Calculated properties

Task: estimate the B3LYP-D4/C-PCM with no outer waters result for aqueous [Sn(NH3)(OH)(H2O)3]⁺ (roughly square pyramidal, singlet).
Answer: maximum harmonic vibrational wavenumber 3842 cm-1

Task: estimate the B3LYP-D4/C-PCM with no outer waters result for [Zn(C4H4O5)(H2O)5] dissolved in water (octahedral, singlet, ligand bound by 1 carboxyl O, protonated at alcohol O; ligand, in any protonation state: L-malate).
Answer: maximum harmonic vibrational wavenumber 3828 cm-1

Task: estimate the B3LYP-D4/C-PCM with no outer waters result for the monoanion [Zn(HO2)3(H2O)2]⁻ in water solution (trigonal bipyramidal, singlet, ligand bound by 3 O, protonated at O ×3; ligand, in any protonation state: peroxide).
Answer: maximum harmonic vibrational wavenumber 3805 cm-1

Q: What does B3LYP-D4/C-PCM with no outer waters give for aqueous [FeF3(H2O)3] (octahedral, sextet)?
A: The maximum harmonic vibrational wavenumber is 3822 cm-1.